Computed values

We ran r²SCAN+rVV10 on a (130)-oriented Rb2PdTe2 surface [Immm, No. 71] and found that its E_surf is 0.44 J m-2. When the (101) face of CsTcO4 (cesium pertechnetate) [Pbcn, No. 60] is calculated with r²SCAN+rVV10 (remark: perhaps lowered by a distortion), the E_surf is 0.14 J m-2. When the (11-20) surface of Pt2ZrAl [P63/mmc] is calculated with PBEsol, the E_surf is 2.09 J m-2. We ran r2SCAN on a (01-18)-oriented Ga2Al2C surface [R-3m, No. 166] and found that its E_surf is 1.12 J m-2. When a (10-10)-oriented Pr3Nd2Ge3 surface [P6_3/mcm, No. 193] is calculated with r2SCAN, the E_surf is 1.01 J m-2. When a (01-15)-oriented ordered HfPtSn0.5Ge0.5 surface [R3m, No. 160] is calculated with r²SCAN+rVV10 (remark: may be polar), the E_surf is 2.22 J m-2. When a (116)-oriented Fe2Co surface [P4/mmm, No. 123] is calculated with r2SCAN, the E_surf is 2.87 J m-2. We ran r2SCAN on a (30-31)-oriented HfTaSi surface [P-62m, No. 189] and found that its E_surf is 2.46 J m-2. We ran r2SCAN on a (21-30)-oriented Rb2BeSiO4 surface [P6_3mc, No. 186] and found that its E_surf is 0.45 J m-2. We ran r2SCAN on a (101)-oriented ScZrCu2As3 surface [P2_1/m, No. 11] and found that its E_surf is 0.68 J m-2. When a (01-12)-oriented Zr2VAl3 surface [R-3m, No. 166] is calculated with r2SCAN, the E_surf is 2.08 J m-2. We ran r²SCAN+rVV10 on the (10-1) surface of C3AsN3F8 [C2/c] and found that its E_surf is 0.13 J m-2. We ran r2SCAN on a (110)-oriented W2Be3Si surface [P4_332, No. 212] and found that its E_surf is 2.49 J m-2. We ran r2SCAN on a (321)-oriented Ba6Sc2Te3O18 surface [Immm, No. 71] and found that its E_surf is 1.14 J m-2. When a (21-30)-oriented ordered Sc2In0.5Ga0.5 surface [P-6m2, No. 187] is calculated with r2SCAN, the E_surf is 1.33 J m-2. We ran r2SCAN on a (110)-oriented Pd8Ge surface [I4/mmm, No. 139] and found that its E_surf is 1.50 J m-2.